glassy InGaZnO$_{4}$, Zn atom (with a share of the trapped electrons; neighbours O at 1.94, 1.99 and 1.99 Å; nearest metal In at 2.58 Å; 2.2 Å from the defect) at an O vacancy holding one H (charge -1; as H on metal; the missing O was bonded to 1 In and 3 Zn; nearest metals In at 1.4 Å, Zn at 2.2 Å, Zn at 2.4 Å, Zn at 3.0 Å and In at 3.2 Å) by r2SCAN (remark: not checked against measurements; a learned potential made the glass; metals trap two of the electrons, and in HSE06 such forms are almost never as stable as charge +1; includes a lasting rearrangement of the glass; without the cell's charged background, about 0.2 eV higher per unit of positive charge; with the core hole its sign may differ) -> initial-state ΔBE(Zn 1s) vs. the Zn mean in the defect-free film 0.20 eV, Zn 1s BE shift (initial state only, same atom, defective minus pristine) 0.09 eV